DFT results

1. unsupported 6-cation-layer (100) slab cleaved from ferroelectric o-HfO2 (Pca21), polar axis c, 1×2 cell, bare, doped with 2 N for O and 1 O vacancy per 51 Å² cell, dopants in the outermost cation layer: LDA on r2SCAN+rVV10 geometries (remark: not checked against measurements; the doped film is only metastable) energy of solution of nitrogen from NH3, releasing H2O 2.784 eV per N, ΔE_vac(doped) − ΔE_vac(undoped) with ΔE_vac taken as dopant-side face minus far face -0.25 eV
2. free-standing ZrO2 slab (parent phase: monoclinic P21/c, orientation: (-111), cation layers: 6), bare, doped with 2 N for O and 1 O vacancy per 44 Å² cell, dopants in the second cation layer: PBEsol on r2SCAN+rVV10 geometries (remark: not checked against measurements) energy of solution of nitrogen from NH3, releasing H2O 2.758 eV per N, ΔE_vac(doped) − ΔE_vac(undoped) with ΔE_vac taken as dopant-side face minus far face 0.26 eV